First-principles data

bismuth tellurochloride (P63mc, no. 186), atomically thin sheet, 3-layer by PW91 (remark: doubtful) → conduction band minimum below the vacuum level 6.6 eV